Computed values

| formula | symmetry | case | method | unit cell dimension a [Å] | unit cell dimension c [Å] | average nearest-neighbor distance at the 4-coordinate dopant site [Å] | change in cell volume per atom [%] |
|---|---|---|---|---|---|---|---|
| trigonal InGaPSb | P3m1 | point defect Si_P, 1-in-9 replacement | DFT-r2SCAN | 4.234 | 7.034 | 2.512 | 0.316 |